Calculated properties

Calculations on an unsupported 6-cation-layer Hf0.5Zr0.5O2 (001) slab cleaved from the tetragonal P42/nmc phase (1 NH-for-O substitution(s) per 26 Å² surface cell on each side, layer-by-layer Hf/Zr ordering, indices of the 3.6 × 3.6 × 5.2 Å bulk cell) with HSE06 on r2SCAN+rVV10 geometries (remark: not checked against measurements; the bare film is only metastable; it may have no barrier to the lower form; sensitive to the arrangement of H; only metastable) yield a change in ionisation energy from the bare film (from the bulk band edge, mean of both faces) of -1.00 eV.